[SevenNet-l3i5 (machine-learned potential)] Ca2La4Sn2AsN in I4/mmm: lowest zone-center optical phonon frequency (negative if imaginary) = -49.84 cm⁻¹
[HSE06] Pb2SnSSe2 in Imm2: calculated bandgap = 0.39 eV
[Stillinger-Weber (force field)] Cd2Zn2SeTe3 in Pmm2 (remark: without LO-TO splitting): ω_max(Γ) = 294 cm⁻¹
[HSE06] Hf2ZrC3 in I4/mmm: calculated bandgap = 0.00 eV
[rigid-ion Morse (force field)] rhombohedral SrCaO₂ in R-3m, No. 166 (remark: without LO-TO splitting): ω_max(Γ) = 509 cm⁻¹
[mBEEF] tetragonal Sc₂NbZn in P4/mmm, No. 123: average volume per atom = 19.6 Å3/atom
[r²SCAN] hexagonal LiBeAs in P6₃/mmc, No. 194: me* = 0.29 m_0
[r²SCAN] MoCo2Al3 in P4/mmm: density = 6.519 g/cm³, mean nearest-neighbour distance = 2.485 Å, a-axis length = 2.803 Å, unit-cell parameter c = 9.556 Å, mean Mo-site bond distance (CN = 8) = 2.777 Å